Simulation summary

We ran r2SCAN on r2SCAN+rVV10 geometries on a C atom (in C7H5CoO2; bonded to O and Co) of reacted CoCp(CO)2 (turned into C7H7CoNO2 (with NH2 from the slab, on Hf)) on aminated monoclinic HfO2(001), with 3.8 bridging NH2 and 3.8 bridging OH per nm² (coverage 0.95 per nm²) (remark: the surface is metastable, as it has a lower form; other products may be lower) and found that its Bader effective charge of carbon in the ground state is 0.82 e.